Simulation summary

Compound	Symmetry	System	Method	Result
SrPdH₄	#71	+4.5% shear strain between [001] and [100]	DFT (PBEsol)	wavenumber of the lowest-lying optical phonon at the Brillouin zone centre (negative if imaginary) 108.5 1/cm; ε_∞ (isotropic average) 5.869; orientationally averaged refractive index in the long-wavelength limit 2.423
Pd6Au2Zn3Cd	I4mm	-	DFT (PBEsol)	mean atomic volume 14.9 A^3/atom